Simulation summary

non-crystalline In–Ga–Zn oxide with [In]:[Ga]:[Zn] = 1:1:2, metal atom (of those within 4 Å) whose 1s level changes most at an O vacancy (charge +2) by HSE06 ΔSCF on r2SCAN geometries (remark: not checked against measurements; a learned potential made the glass; without the cell's charged background, about 0.2 eV higher per unit of positive charge; most sites include a lasting rearrangement of the glass) -> core-level In 3d binding-energy shift (relative to its element's mean in the defect-free film, mean over 6 sites where that is In) 0.18 eV, core-level In 3d binding-energy shift (relative to its element's mean in the defect-free film, lowest of 6 sites where that is In) -0.45 eV, core-level In 3d binding-energy shift (relative to its element's mean in the defect-free film, highest of 6 sites where that is In) 0.48 eV
InGaZnO<sub>4</sub> (amorphous, quench rate = 270 K/ps), In atom (neighbours O at 2.02, 2.03, 2.04 and 2.06 Å; nearest metal In at 3.14 Å; 2.27 Å from the defect) at an O vacancy (charge +2; the missing O was bonded to 2 In, 1 Ga and 1 Zn; nearest metals In at 2.3 Å, Zn at 2.5 Å, In at 3.0 Å, Ga at 3.3 Å and Ga at 3.4 Å) by HSE06 ΔSCF on r2SCAN geometries (remark: not checked against measurements; a learned potential made the glass; includes a lasting rearrangement of the glass; without the cell's charged background, about 0.2 eV higher per unit of positive charge) -> core-level In 3d binding-energy shift (relative to its element's mean in the defect-free film) 0.71 eV
amorphous oxide of In and Zn in the atomic ratio 1:2, In atom (with a share of the trapped electrons; neighbours O at 2.09, 2.10, 2.17, 2.21 and 2.63 Å; nearest metal In at 2.96 Å; 2.31 Å from the defect) at an O vacancy holding one H (charge -1; as H on metal; the missing O was bonded to 4 In; nearest metals In at 1.9 Å, In at 2.2 Å, In at 2.3 Å, In at 2.7 Å and Zn at 2.9 Å) by r2SCAN ΔSCF (remark: not checked against measurements; a learned potential made the glass; it may ionize in a larger cell; metals trap two of the electrons, and in HSE06 such forms are almost never as stable as charge +1; without the cell's charged background, about 0.2 eV higher per unit of positive charge) -> core-level In 3d binding-energy shift (relative to its element's mean in the defect-free film) -0.46 eV
non-crystalline In–Ga–Zn oxide with [In]:[Ga]:[Zn] = 2:1:2, In atom (neighbours O at 2.10, 2.12, 2.13, 2.14 and 2.18 Å; nearest metal Zn at 2.97 Å; 2.17 Å from the defect) at an O vacancy (charge +2; the missing O was bonded to 3 In; nearest metals In at 2.2 Å, In at 2.9 Å, In at 3.0 Å, Zn at 3.1 Å and Ga at 3.6 Å) by LAK ΔSCF on r2SCAN geometries (remark: not checked against measurements; a learned potential made the glass; without the cell's charged background, about 0.2 eV higher per unit of positive charge) -> core-level In 3d binding-energy shift (relative to its element's mean in the defect-free film) 0.44 eV
Al<sub>2</sub>O<sub>3</sub>/As-terminated In<sub>0.5</sub>Ga<sub>0.5</sub>As(001), In atom (bonded to 4 As at 2.58 to 2.84 Å; 2.3 Å into the In0.5Ga0.5As from the interface) in a stack by r2SCAN ΔSCF on HSE06 geometries (remark: atoms' shifts narrowly missed their lab check; one small model of the interface; the alloy is an ordered stand-in) -> core-level In 3d binding-energy shift (relative to the mean line inside the In0.5Ga0.5As) 0.13 eV
amorphous In<sub>2</sub>O<sub>3</sub>, In atom (neighbours O at 2.07, 2.10, 2.13 and 2.22 Å; H at 1.94 Å; nearest metal In at 3.30 Å; 1.94 Å from the defect) at an O vacancy holding two H (charge +2; as one H on metal and a hydroxyl; the missing O was bonded to 4 In; nearest metals In at 2.0 Å, In at 2.1 Å, In at 2.7 Å, In at 2.8 Å and In at 3.8 Å) by LAK ΔSCF on r2SCAN geometries (remark: not checked against measurements; a learned potential made the glass; without the cell's charged background, about 0.2 eV higher per unit of positive charge) -> core-level In 3d binding-energy shift (relative to its element's mean in the defect-free film) 0.47 eV
CuAu-type As<sub>2</sub>GaIn, arsenic–gallium divacancy (VAs–VGa), In and Ga in alternate (001) planes (the real alloy is mostly random), charge -2, atom: In with 3 As at 2.69 to 2.76 Å and 1 In at 3.02 Å, 2.1 Å from the defect by HSE06 ΔSCF on r2SCAN geometries (remark: such values missed their lab check, which had only other elements; one k-point can split like atoms by about 0.3 eV) -> core-level In 3d binding-energy shift (relative to the perfect crystal) -0.38 eV
non-crystalline In–Ga–Zn oxide with [In]:[Ga]:[Zn] = 1:2:1, In atom (with a share of the trapped electrons; neighbours O at 2.14, 2.17, 2.23 and 2.61 Å; nearest metal Zn at 2.66 Å; 2.4 Å from the defect) at interstitial H (charge -1; as a hydroxyl; nearest metals Ga at 2.3 Å, In at 2.4 Å, Ga at 2.6 Å, Zn at 2.6 Å and In at 2.6 Å) by r2SCAN ΔSCF (remark: not checked against measurements; a learned potential made the glass; metals trap two of the electrons, and in HSE06 such forms are almost never as stable as charge +1; includes a lasting rearrangement of the glass; without the cell's charged background, about 0.2 eV higher per unit of positive charge) -> core-level In 3d binding-energy shift (relative to its element's mean in the defect-free film) -0.45 eV
amorphous In-Ga oxide (In:Ga = 3:1), In atom (neighbours O at 2.08, 2.18, 2.18 and 2.19 Å; H at 1.92 Å; nearest metal In at 3.09 Å; 1.92 Å from the defect) at an O vacancy holding one H (charge +1; as H on metal; the missing O was bonded to 3 In and 1 Ga; nearest metals In at 2.1 Å, In at 2.4 Å, In at 2.5 Å, Ga at 3.2 Å and Ga at 3.4 Å) by r2SCAN ΔSCF (remark: not checked against measurements; a learned potential made the glass; includes a lasting rearrangement of the glass; without the cell's charged background, about 0.2 eV higher per unit of positive charge) -> core-level In 3d binding-energy shift (relative to its element's mean in the defect-free film) 0.26 eV
amorphous oxide of In and Zn in the atomic ratio 5:1, In atom (neighbours O at 2.04, 2.10, 2.11 and 2.34 Å; H at 1.87 Å; nearest metal In at 3.36 Å; 1.87 Å from the defect) at interstitial H (charge -1; as H on metal; nearest metals In at 1.9 Å, In at 2.0 Å, In at 2.7 Å, In at 2.9 Å and In at 3.4 Å) by LAK ΔSCF on r2SCAN geometries (remark: not checked against measurements; a learned potential made the glass; usually not the lowest form at this charge; includes a lasting rearrangement of the glass; without the cell's charged background, about 0.2 eV higher per unit of positive charge) -> core-level In 3d binding-energy shift (relative to its element's mean in the defect-free film) -0.38 eV
amorphous In<sub>3</sub>GaZn<sub>2</sub>O<sub>8</sub> with an amorphous Al<sub>2</sub>O<sub>3</sub> overlayer, In atom (bonded to 5 O at 2.05 to 2.17 Å; 2.2 Å from the defect's centre; 1.1 Å into the amorphous In3GaZn2O8 from the interface) at an O vacancy (charge +2; 0.1 Å into the amorphous In3GaZn2O8 from the interface) in a stack by PBEsol ΔSCF on HSE06 geometries (remark: atoms' shifts narrowly missed their lab check; one small model of the interface; includes a wider rearrangement of the stack; atoms move off their sites) -> core-level In 3d binding-energy shift (relative to the mean line inside the amorphous In3GaZn2O8 without the defect) 0.35 eV, initial-state part of the In 3d shift (relative to the mean line inside the amorphous In3GaZn2O8 without the defect) 0.19 eV, final-state (screening) part of the In 3d shift (relative to the mean line inside the amorphous In3GaZn2O8 without the defect) 0.16 eV
amorphous HfO2 on amorphous InGa3Zn2O8, In atom (bonded to 3 O at 2.08 to 2.16 Å and 1 N at 2.16 Å; bonded to the added N; 6.0 Å into the amorphous InGa3Zn2O8 from the interface) at an O vacancy with added N (charge -1; 6.2 Å into the amorphous InGa3Zn2O8 from the interface) in a stack by HSE06 ΔSCF (remark: atoms' shifts narrowly missed their lab check; one small model of the interface; includes a wider rearrangement of the stack) -> core-level In 3d binding-energy shift (relative to the mean line inside the amorphous InGa3Zn2O8 without the defect) -0.07 eV
non-crystalline In–Ga–Zn oxide with [In]:[Ga]:[Zn] = 10:1:1, In atom (with a share of the trapped electrons; neighbours O at 2.05, 2.10, 2.16 and 2.28 Å; nearest metal In at 2.77 Å; 5.5 Å from the defect) at interstitial H (charge -1; as a hydroxyl; nearest metals In at 2.5 Å, In at 2.6 Å, In at 2.8 Å, In at 2.8 Å and Zn at 3.4 Å) by r2SCAN ΔSCF (remark: not checked against measurements; a learned potential made the glass; it may ionize in a larger cell; metals trap two of the electrons, and in HSE06 such forms are almost never as stable as charge +1; without the cell's charged background, about 0.2 eV higher per unit of positive charge) -> core-level In 3d binding-energy shift (relative to its element's mean in the defect-free film) -0.90 eV
amorphous In-Ga-Zn oxide (In:Ga:Zn = 5:1:6), In atom (neighbours O at 2.11, 2.18, 2.24, 2.25 and 2.29 Å; H at 1.87 Å; nearest metal In at 3.07 Å; 1.87 Å from the defect) at an O vacancy holding two H (charge +2; as one H on metal and a hydroxyl; the missing O was bonded to 3 In; nearest metals In at 2.0 Å, In at 2.3 Å, In at 2.6 Å, In at 2.9 Å and In at 3.3 Å) by HSE06 ΔSCF on r2SCAN geometries (remark: not checked against measurements; a learned potential made the glass; without the cell's charged background, about 0.2 eV higher per unit of positive charge) -> core-level In 3d binding-energy shift (relative to its element's mean in the defect-free film) 0.11 eV
amorphous InGaZnO<sub>4</sub> with an amorphous Al<sub>2</sub>O<sub>3</sub> overlayer, In atom (bonded to 4 O at 2.05 to 2.18 Å and 1 N at 2.19 Å; bonded to the added N; 1.0 Å into the amorphous InGaZnO4 from the interface) at an O vacancy with added N (charge +2; spin moment 1 μB; 2.6 Å into the amorphous InGaZnO4 from the interface) in a stack by HSE06 ΔSCF (remark: atoms' shifts narrowly missed their lab check; one small model of the interface; the mean of any spin-split line; includes a wider rearrangement of the stack; atoms move off their sites) -> core-level In 3d binding-energy shift (relative to the same atom without the defect) -0.10 eV
non-crystalline In–Ga–Zn oxide with [In]:[Ga]:[Zn] = 1:4:1, In atom (neighbours O at 2.09, 2.17, 2.21, 2.31 and 2.32 Å; H at 1.86 Å; nearest metal Ga at 2.91 Å; 1.86 Å from the defect) at interstitial H (charge -1; as H on metal; nearest metals In at 1.9 Å, In at 2.0 Å, Zn at 2.8 Å, In at 2.9 Å and Ga at 3.2 Å) by HSE06 ΔSCF on r2SCAN geometries (remark: not checked against measurements; a learned potential made the glass; usually not the lowest form at this charge; without the cell's charged background, about 0.2 eV higher per unit of positive charge) -> core-level In 3d binding-energy shift (relative to its element's mean in the defect-free film) -0.07 eV